{"compound": "unpassivated (111)-oriented CoSi₂ with a terminal Si-Co-Si trilayer", "system": "HfCl4 adsorbed on a full inhibitor layer of butanethiol (bound by BuSH → C4H9S* + H*; 3.6 per nm²), less one molecule per cell,, surface cell area 1.10 nm²", "method": "transition-state theory on r2SCAN+rVV10", "remark": "not checked against measurements; with estimated vibrations", "activation energy of non-dissociative desorption at 250 °C (Arrhenius) [eV]": 0.54, "log10 of the desorption prefactor of the molecularly adsorbed species in s⁻¹ at 250 °C": 16.5, "log10 of the first-order rate constant for molecular desorption in s⁻¹ at 150 °C": 10.0, "log10 of the first-order rate constant for molecular desorption in s⁻¹ at 250 °C": 11.3, "log10 of the first-order rate constant for molecular desorption in s⁻¹ at 350 °C": 12.1}
{"compound": "TiN(111), with a full layer of NH in the places of the next N", "system": "tetrakis(ethylmethylamido)hafnium adsorbed, 1.47 nm² cell", "method": "r2SCAN+rVV10", "remark": "not checked against measurements", "ΔE_ads for the molecularly adsorbed state (negative = stable) [eV]": -1.02}
{"compound": "clean W(110) surface", "system": "reaction Hf(NMe2)4 → C8H23HfN4* + H* (by C-H scission; Hf(NMe2)4 = tetrakis(dimethylamido)hafnium) at a full inhibitor layer of (tert-butyl)(dimethylamino)dimethylsilane (bound by SiMe2(tBu)(NMe2) → SiC8H20N* + ½ H2; 2.0 per nm²), less one molecule per cell,, surface cell area 1.48 nm²", "method": "r2SCAN+rVV10", "remark": "an unconfirmed saddle", "reacting C···H separation at the transition state [Å]": 1.38, "reacting H···W separation at the transition state [Å]": 1.84, "reacting C···W separation at the transition state [Å]": 2.45}
{"compound": "amorphous SiO₂ surface bearing 4.1 OH groups per nm²", "system": "reaction O-H* + Ir(acac)3 → O-Ir(acac)2* + Hacac (Ir(acac)3 = tris(acetylacetonato)iridium) at a full inhibitor layer of (dimethylamino)trimethylsilane (bound by SiMe3(NMe2) + H* → SiC3H9* + C2H7N; 2.8 per nm²), less one molecule per cell,, cell footprint 1.45 nm², gas pressure set to 10 Pa", "method": "transition-state theory on ωB97M-V//r2SCAN+rVV10", "remark": "not checked against measurements; from a constrained structure, not a true saddle; one patch of a glass that a learned potential made; the slab has a lower form; the top may be a constrained point on the way into the layer; with estimated vibrations", "log10 of the net rate per site in s⁻¹ at 150 °C, for this reaction in the absence of competing ones": -12.7, "log10 of the net rate per site in s⁻¹ at 250 °C, for this reaction in the absence of competing ones": -10.0, "log10 of the net rate per site in s⁻¹ at 350 °C, for this reaction in the absence of competing ones": -8.2}
{"compound": "clean Cu(111) surface", "system": "reaction [C4H9S]* + AlH3(NMe3) → [C4H9S]AlH3* + NMe3 (AlH3(NMe3) = trihydrido(trimethylamine)aluminium) at a full inhibitor layer of butanethiol (bound by BuSH → C4H9S* + ½ H2; 6.1 per nm²), surface cell area 1.48 nm²", "method": "r2SCAN+rVV10", "remark": "not checked against measurements; a higher saddle may lie on the way", "ETS relative to the separated reactants [eV]": 2.18, "activation barrier from the adsorbed state [eV]": 2.43}
{"compound": "amorphous HfO₂ surface bearing 6.7 OH groups per nm²", "system": "reaction [C2H3O2]* + HfCpCl3 → Cl* + [C2H3O2]Hf(C5H5)Cl2* (HfCpCl3 = trichloro(cyclopentadienyl)hafnium) at a full inhibitor layer of acetic acid (bound by AcOH + OH* → C2H3O2* + H2O; 6.7 per nm²), less one molecule per cell,, surface cell area 1.19 nm²", "method": "ωB97M-V//r2SCAN+rVV10", "remark": "not checked against measurements; one patch of a glass that a learned potential made; other bonds change too", "ΔE, separated reactants → adsorbed products [eV]": -0.47}
{"compound": "amorphous InGaZnO₄ surface bearing 6.9 OH groups per nm²", "system": "(1-ethyl-1,4-cyclohexadiene)(ethylbenzene)ruthenium adsorbed, cell footprint 1.16 nm², gas pressure set to 10 Pa", "method": "transition-state theory on rev-vdW-DF2//r2SCAN+rVV10", "remark": "not checked against measurements; crowded by its periodic images; one patch of a glass that a learned potential made; the slab has a lower form", "log₁₀ of the equilibrium fractional surface coverage of the undissociated molecule at 250 °C, reactions excluded": -5.6}
{"compound": "amorphous TiO2 with 4.1 OH per nm², carrying the product of O-H* + Mo(MeCp)(CO)2(NO) → O-Mo(CO)2(NO)* + MeCpH", "system": "H2 adsorbed, 1.46 nm² cell", "method": "rev-vdW-DF2//r2SCAN+rVV10", "remark": "not checked against measurements; one patch of a glass that a learned potential made", "ΔE_ads for the molecularly adsorbed state (negative = stable) [eV]": -0.30}
{"compound": "β-Si3N4(0001) with 6.0 OH and 6.0 NH per nm², carrying the product of O-H* + Mo(PhEt)2 → O-Mo(PhEt)(PhEt·H)*", "system": "H2 adsorbed, cell footprint 1.50 nm², gas pressure set to 10 Pa", "method": "transition-state theory on ωB97M-V//r2SCAN+rVV10", "remark": "not checked against measurements; the reference surface relaxed to a lower form; the slab has a lower form", "log₁₀ of the equilibrium fractional surface coverage of the undissociated molecule at 250 °C, reactions excluded": -7.6}
{"compound": "clean Ru(0001) surface", "system": "H2O adsorbed on a full inhibitor layer of (diethylamino)trimethylsilane (bound by SiMe3(NEt2) → SiC7H18N* + ½ H2; 1.9 per nm²), surface cell area 1.57 nm²", "method": "rev-vdW-DF2//r2SCAN+rVV10", "remark": "r2SCAN+rVV10 missed its lab check on layers' densities and losses; includes a rearrangement of the surface", "ΔE_ads for the molecularly adsorbed state (negative = stable) [eV]": -0.04}
{"compound": "clean Co(0001) surface", "system": "dicarbonyl(cyclopentadienyl)cobalt adsorbed on a full inhibitor layer of butanethiol (bound by BuSH → C4H9S* + ½ H2; 6.1 per nm²), surface cell area 1.47 nm²", "method": "optB88-vdW//r2SCAN+rVV10", "remark": "not checked against measurements", "ΔE_ads for the molecularly adsorbed state (negative = stable) [eV]": -0.46}
{"compound": "amorphous MoO₃ with an OH density of 4.1 nm⁻², as a model of native Mo oxide", "system": "reaction O-H* + MoO2Cl2 → O-MoO2Cl* + HCl at a full inhibitor layer of acetic acid (bound by AcOH + OH* → C2H3O2* + H2O; 4.1 per nm²), less one molecule per cell,, surface cell area 1.46 nm²", "method": "HSE06-D3(BJ)//r2SCAN+rVV10", "remark": "not checked against measurements; a structure isn't fully relaxed; from a constrained structure, not a true saddle; one patch of a glass that a learned potential made; the reference layer relaxed to a lower form", "ETS relative to the separated reactants [eV]": -0.36, "activation barrier from the adsorbed state [eV]": 0.32, "change in transition-state energy due to the inhibitor (inhibited − uninhibited, most favorable site on each) [eV]": -0.62}
{"compound": "monoclinic ZrO₂(-111), hydroxylated (4.5 bridging OH per nm²)", "system": "MoCl5 adsorbed on a full inhibitor layer of ethanol (bound by EtOH + OH* → C2H5O* + H2O; 4.5 per nm²), cell footprint 1.33 nm², gas pressure set to 10 Pa", "method": "transition-state theory on optB88-vdW//r2SCAN+rVV10", "remark": "not checked against measurements; with estimated vibrations", "log₁₀ of the equilibrium fractional surface coverage of the undissociated molecule at 400 °C, reactions excluded": -7.7}
{"compound": "Si(110), with one H on each top Si atom versus amorphous SiO2 with 4.1 OH per nm²", "system": "initial uptake of tetrakis(ethylmethylamido)hafnium with no inhibitor, precursor at 10 Pa", "method": "transition-state theory on ωB97M-V//r2SCAN+rVV10 (no better than guessing on published processes)", "remark": "r2SCAN+rVV10 missed its lab check on sticking probabilities; first steps on ideal surfaces, not a film's selectivity; one patch of a glass that a learned potential made; the slab has a lower form; this approach missed its lab check on selectivity; uptake on H-terminated Si(110) may be too high; uptake on SiO2 may be too high", "log₁₀ of the ratio of uptake rates, H-terminated Si(110) to SiO₂, at 150 °C": -8.8, "log₁₀ of the ratio of uptake rates, H-terminated Si(110) to SiO₂, at 250 °C": -8.4, "log₁₀ of the ratio of uptake rates, H-terminated Si(110) to SiO₂, at 350 °C": -8.1}
{"compound": "amorphous Al₂O₃ surface bearing 7.2 OH groups per nm²", "system": "reaction O-H* + MoCl5 → O-MoCl4* + HCl at a full inhibitor layer of FC6H4NH2 (bound by FC6H4NH2 + OH* → C6H5NF* + H2O; 3.6 per nm²), less one molecule per cell,, cell footprint 1.11 nm², gas pressure set to 10 Pa", "method": "transition-state theory on r2SCAN+rVV10", "remark": "not checked against measurements; one patch of a glass that a learned potential made; the slab has a lower form; with estimated vibrations", "Arrhenius parameter Ea for the rate constant from the adsorbed state at 400 °C [eV]": 1.15, "log10 of the prefactor of the reaction from the adsorbed state in s⁻¹ at 400 °C": 14.5, "base-10 logarithm of the unimolecular rate constant from the adsorbed state in s⁻¹ at 400 °C": 5.9, "log10 γ (γ = reaction probability per collision) at 400 °C": -2.1}
{"compound": "bare RuO2(110)", "system": "reaction Hf(NMe2)4 → C8H23HfN4* + H* (by C-H scission; Hf(NMe2)4 = tetrakis(dimethylamido)hafnium), 1.18 nm² cell, gas at 10 Pa", "method": "transition-state theory on optB88-vdW//r2SCAN+rVV10", "remark": "r2SCAN+rVV10 missed its lab check on sticking probabilities; its electronic state is in doubt; r2SCAN+rVV10's magnetism here may be an artefact; the product can fall back, so it assumes a further step that takes 1 s; with estimated vibrations", "log10 of the net rate per site in s⁻¹ at 150 °C, for this reaction in the absence of competing ones": 3.0, "log10 of the net rate per site in s⁻¹ at 250 °C, for this reaction in the absence of competing ones": 2.4, "log10 of the net rate per site in s⁻¹ at 350 °C, for this reaction in the absence of competing ones": 2.0, "log10 of the net rate per site in s⁻¹ at 450 °C, for this reaction in the absence of competing ones": 1.7}